DFT results

minrecordite CaZnC2O6; evGW0@r2SCAN; computed electronic band gap 7.69 eV